We ran GGA-PBEsol on the step along the [1-210] direction, of the type produced by an offcut toward (10-10), on the (10-11)-oriented surface of Co [P6<sub>3</sub>/mmc] ((20-21) vicinal slab, no reconstruction, step height 1 layer, terrace width 8.0 Å, short first interlayer spacing on the terrace, second-lowest-energy step-edge termination (PBEsol), minimum coordination number 6 at Co, evaluated at the Co site of coordination number 10 within 2.92 Å) and found that its outward displacement from the bulk site (normal to the vicinal surface) is 0.09 Å, its mean change in its bond lengths from the bulk is 0.2 %, its centre of its occupied d states (relative to the Fermi level) is -2.12 eV and its atomic magnetic moment is 1.70 μB.

We ran r²SCAN on the (110) facet of CuBe intermetallic [Pm-3m] (17.0 Å thick slab, relaxed (1×1) surface cell, cleaved between planes 1.89 Å apart, both surfaces terminated by Cu and Be, Cu atom 1.89 Å below the topmost atom) and found that its outward displacement from the bulk site is -0.03 Å, its lateral displacement from the bulk site is 0.00 Å, its Bader charge is -1.42 e and its shortest Cu-Be distance is 2.302 Å.

When the (110) facet of gallium nitride (GaN) [F-43m] (19.1 Å thick slab, relaxed (1×1) surface cell, cleaved between planes 1.59 Å apart, both surfaces terminated by Ga and N, Ga atom 0.23 Å below the topmost atom) is calculated with r²SCAN, the outward displacement from the bulk site is -0.21 Å, the lateral displacement from the bulk site is 0.21 Å, the Bader charge is 1.53 e and the shortest Ga-N distance is 1.842 Å.

When a (01-11)-oriented SiO<sub>2</sub> surface [P3<sub>1</sub>21] (α-quartz structure, 16.7 Å slab, relaxed in the 1×1 cell, cut between atomic planes 0.94 Å apart, with O outermost on both sides, for the O atom 1.22 Å below the outermost atom) is calculated with r²SCAN (remark: the slab may have begun to change phase, so it may depend on the thickness; the clean faces are a reconstruction, which may need heat to form; may depend on the slab's thickness; the indices depend on the axes' setting, which may be turned 180° about c from the usual one), the outward displacement from the bulk site is 0.35 Å, the lateral displacement from the bulk site is 0.28 Å, the Bader charge is -1.63 e and the shortest O-Si distance is 1.613 Å.

We ran GGA-PBEsol on a kink in the step along [1-11] on the (110) surface of NiAl [Pm-3m] (unreconstructed, from the vicinal (6 5 -2) surface with kinks 8.3 Å apart and terraces 7.7 Å wide, the sort of kink that has 0.5 more Al atoms than the crystal and its terraces would have, for the Ni atom with 12 neighbours within 2.98 Å) and found that its outward displacement from the bulk site (normal to the vicinal surface) is 0.02 Å, its mean change in its bond lengths from the bulk is -0.2 % and its centre of its occupied d states (relative to the Fermi level) is -2.16 eV.

When the surface step with line direction [010] on the (100) plane of W [Im-3m] (vicinal (501), 7.9 Å terraces, step height 1 ML, no reconstruction, W site with CN = 8 for r<sub>cut</sub> = 3.28 Å) is calculated with GGA-PBEsol, the outward displacement from the bulk site (normal to the vicinal surface) is -0.20 Å, the mean change in its bond lengths from the bulk is -2.9 % and the centre of its occupied d states (relative to the Fermi level) is -2.17 eV.

When the (100) facet of calcium oxide (CaO) [Fm-3m] (relaxed (1×1) slab, 16.8 Å thick, Ca/O termination on both sides, interlayer spacing of 2.40 Å at the cut, topmost Ca atom) is calculated with r²SCAN, the outward displacement from the bulk site is -0.03 Å, the lateral displacement from the bulk site is 0.00 Å, the Bader charge is 1.54 e and the shortest Ca-O distance is 2.357 Å.

We ran r²SCAN on the (01-12) surface of Pd2Al3 [P-3m1] (D513 structure, 16.9 Å slab, relaxed in the 1×1 cell, cut between atomic planes 1.93 Å apart, with Pd and Al outermost on both sides, for the Pd atom 0.20 Å below the outermost atom) (remark: the indices depend on the axes' setting, which may be turned 180° about c from the usual one) and found that its outward displacement from the bulk site is -0.10 Å, its lateral displacement from the bulk site is 0.08 Å, its Bader charge is -2.46 e and its shortest Pd-Al distance is 2.498 Å.

We ran GGA-PBEsol on the non-close-packed step running along [11-2] on the (111) surface of Pt [Fm-3m] (vicinal (354), 11.1 Å terraces, step height 1 ML, no reconstruction, Pt site with CN = 8 for r<sub>cut</sub> = 3.32 Å) and found that its outward displacement from the bulk site (normal to the vicinal surface) is -0.13 Å, its mean change in its bond lengths from the bulk is -1.3 % and its centre of its occupied d states (relative to the Fermi level) is -2.72 eV.

When the (101) facet of TiAl intermetallic [P4/mmm] (L1_0 ordered structure, 15.6 Å relaxed slab in a 1×1 cell, cleaved where adjacent planes are 1.42 Å apart, Ti and Al exposed on both sides, for the Al atom in the top layer) is calculated with r²SCAN (remark: r2SCAN probably overstates the clean faces' magnetism), the outward displacement from the bulk site is -0.01 Å, the lateral displacement from the bulk site is 0.01 Å, the Bader charge is -0.67 e, the shortest Al-Al distance is 2.758 Å and the atomic magnetic moment is 0.00 μB.

When the (0001) facet of zirconium sulfide (ZrS<sub>2</sub>) [P-3m1] (1T polytype, 17.6 Å slab relaxed in a 1×1 surface cell, cleaved between atomic planes 2.97 Å apart, S-terminated on both sides, surface S atom) is calculated with r²SCAN+rVV10, the outward displacement from the bulk site is 0.00 Å, the lateral displacement from the bulk site is 0.00 Å, the Bader charge is -1.09 e and the shortest S-Zr distance is 2.566 Å.

When the (001) surface of TiO2 [P42/mnm] (rutile-type structure, 17.7 Å slab, relaxed in the 1×1 cell, cut between atomic planes 1.48 Å apart, with Ti and O outermost on both sides, for the Ti atom 1.22 Å below the outermost atom) is calculated with r²SCAN (remark: may depend on the slab's thickness), the outward displacement from the bulk site is 0.34 Å, the lateral displacement from the bulk site is 0.00 Å, the Bader charge is 2.33 e and the shortest Ti-O distance is 1.848 Å.